Computed values

According to ωB97X-D3(BJ), gaseous ZrF2(OH)2⁺ (doublet, cation of: difluorodihydroxozirconium) has an O–Zr–O valence angle of 96 deg.